First-principles data

α-YC2 / r2SCAN + spin-orbit coupling + Boltzmann transport (remark: the same calculation in r2SCAN missed its lab check) / electrical resistivity due to phonon scattering at 373 K, current along a: 24.0 μΩ-cm / electrical resistivity due to phonon scattering at 373 K, current along c: 12.9 μΩ-cm / direction-averaged phonon-limited resistivity at 373 K: 18.7 μΩ-cm
hexagonal Mg2Cu3Si [P6_3/mmc] / PBEsol + Boltzmann transport (remark: the same calculation in r2SCAN missed its lab check) / electrical resistivity due to phonon scattering at 373 K, current along a: 12.9 μΩ-cm / electrical resistivity due to phonon scattering at 373 K, current along c: 5.58 μΩ-cm / direction-averaged phonon-limited resistivity at 373 K: 8.97 μΩ-cm